r²SCAN+rVV10 gives Ag2MnSnSe4 (Pmn21) a CBM effective mass of 0.16 mₑ.
r2SCAN meta-GGA predicts that cubic Tl4HgPu3O12 (No. 229) has a CBM effective mass of 0.79 mₑ.